First-principles data

## C [#227], substitutional Co atom (CoC), charge -2, spin 3/2, about Td symmetry, nucleus: C with 4 C at 1.54 to 1.56 Å, 2.95 Å from the atom with the most spin, mean of 12 alike
HSE06 hybrid DFT results
A_iso(¹³C): 2.26 MHz
anisotropic ¹³C HFC A_aniso (A∥ = A_iso + 2A_aniso): 0.54 MHz
net spin within the atom's Voronoi cell: 0.009 electrons
spin-up minus spin-down s occupation in the atom's PAW sphere: 0.001 electrons
site-projected net spin of p character (PAW sphere): 0.005 electrons

## 4H-SiC [#186], pair made of the N interstitial and Ti substituting for Si (N_i–Ti_Si), 4H polytype, charge +2, spin 1/2, on the quasi-cubic site of Si, about Cs symmetry, nucleus: C with 4 Si at 1.84 to 1.89 Å, 3.76 Å from the atom with the most spin, mean of 2 alike
r2SCAN on HSE06 geometries results
remark: in a test radical the isotropic part was over 25% off the all-electron value
A_iso(¹³C): 11.0 MHz
anisotropic ¹³C HFC A_aniso (A∥ = A_iso + 2A_aniso): 2.49 MHz